Computed values

We ran r2SCAN on Sr3Sc2O5Se (space group P4/mmm) and found that its volume is 16.6 Å³/atom. We ran r2SCAN+rVV10 on CaCu4P2 (space group P42/mnm) and found that its density is 6.03 g/cm³, its energy above competing phases is -24 meV/atom, its cohesive energy is 4.21 eV/atom and its states at Fermi level is 0.17 per eV per atom. When ordered Ba0.125Sr1.875In2O5 (space group P1) is calculated with r2SCANh, the computed band gap with spin-orbit coupling is 2.21 eV, the density is 5.82 g/cm³ and the energy above competing phases is 44 meV/atom. When the (111) surface of MgZrBi (space group P4/nmm) is calculated with r2SCAN, the work function is 3.80 eV. When K2HoMoO4(PO4) (space group Ibca) is calculated with r2SCAN, the density is 4.06 g/cm³ and the energy above competing phases is -15 meV/atom. When Ba12MnRu3O28 (space group P1) is calculated with r2SCAN (remark: the magnetic order is undecided), the largest atomic moment is 1.37 μB, the magnetisation is 0.05 T and the lead of parallel spins over the best other order is 4 meV per magnetic atom. We ran HSE06 on bismuth scandium oxide (space group R3c) and found that its computed least direct gap is 4.36 eV and its computed band gap with spin-orbit coupling is 3.83 eV. We ran r2SCAN on a (111) slab of Hf10Ga3Sb3 (space group Fmm2) and found that its surface energy is 1.66 J/m2.